DFT results

- the second transition state in the aqueous oxidation of the Si-C bond of Si(OSiH3)(OH)2-CH3 (a cluster model of a low-k organosilicate) by H2SO5, 3 further explicit waters, etchant at 1 mol/L, its parts already together, multistep oxidation; at this point: C-O forms, Si-C breaks, O-O breaks and 2 H transfers: ωB97M-V/SMD//B3LYP-D4 (remark: probably too high, as this functional overestimates saddles with a long O-O bond) Si-C Wiberg bond order (bond to the leaving group) 0.53, intrinsic atomic orbital charge on the central Si 1.84 e, intrinsic atomic orbital charge on the leaving C -0.77 e
- first transition state in the aqueous cleavage of the Si-C bond of SiF3-CH3 (a cluster model of a low-k organosilicate) by water, 1 further explicit water, in pure water, associative path; at this point: Si-O forms: ωB97M-V/SMD//B3LYP-D4 (remark: a structure keeps a stray imaginary mode) Si-C Wiberg bond order (bond to the leaving group) 0.83, intrinsic atomic orbital charge on the central Si 1.97 e, intrinsic atomic orbital charge on the leaving C -0.94 e, Si-O Wiberg bond order (forming bond) 0.22